## Rb2InI3 [C2/m]
r²SCAN+rVV10 results
mean Bader basin volume (Rb): 30.4 Å³
mean Bader basin volume (In): 34.1 Å³
mean Bader basin volume (I): 59.9 Å³

## V2IrC [R-3m]
r²SCAN results
mean Bader basin volume (V): 8.4 Å³
mean Bader basin volume (Ir): 19.0 Å³
mean Bader basin volume (C): 9.9 Å³

## Ce3Pt3InSn2 [Amm2]
r²SCAN results
mean Bader basin volume (Ce): 20.6 Å³
mean Bader basin volume (Pt): 26.4 Å³
mean Bader basin volume (In): 21.1 Å³
mean Bader basin volume (Sn): 22.9 Å³

## MgMnP2O7 [C2]
r²SCAN+U results
mean Bader basin volume (Mg): 4.8 Å³
mean Bader basin volume (Mn): 10.7 Å³
mean Bader basin volume (P): 2.7 Å³
mean Bader basin volume (O): 14.3 Å³